First-principles data

When the (103) surface of Ba₃Ir₂Ga (P4/mmm, tetragonal) (slab: large) is calculated with r²SCAN, the adsorption energy of H by r2SCAN is -0.915 eV.
We ran r²SCAN on the (111) surface of ZrAuGa2 (P4/mmm) and found that its adsorption energy of H by r2SCAN is -0.21 eV, its adsorption energy of N by r2SCAN is -1.08 eV and its adsorption energy of H less that of N by r2SCAN is 0.87 eV.
We ran r²SCAN on the (113̄) surface of U₂Au₃Ga (C2/c, monoclinic) and found that its adsorption energy of H by r2SCAN is -0.389 eV, its adsorption energy of CO by r2SCAN is -1.45 eV and its adsorption energy of H less that of CO by r2SCAN is 1.06 eV.
When the (0001) surface of Hf₅Ga₂C₃ (R3̄m, rhombohedral) is calculated with r²SCAN, the adsorption energy of H by r2SCAN is -1.56 eV.
We ran r²SCAN on the (001) surface of Pt₅Sn₂ (P4/mmm, tetragonal) and found that its adsorption energy of H by r2SCAN is -0.54 eV.
When the (001) surface of ZrTaSb (I4/mmm) is calculated with r²SCAN, the adsorption energy of H by r2SCAN is 0.20 eV, the adsorption energy of OH by r2SCAN is -1.285 eV and the adsorption energy of H less that of OH by r2SCAN is 1.49 eV.
We ran r²SCAN on the (100) surface of Mn₁₁Sn₈ (Pnma, orthorhombic) and found that its adsorption energy of H by r2SCAN is -0.70 eV, its adsorption energy of Cl by r2SCAN is -2.19 eV and its adsorption energy of H less that of Cl by r2SCAN is 1.49 eV.
When the (110) surface of Ti4MoTe4 (I4/m) is calculated with r²SCAN, the adsorption energy of H by r2SCAN is 0.36 eV, the adsorption energy of OH by r2SCAN is -0.945 eV and the adsorption energy of H less that of OH by r2SCAN is 1.31 eV.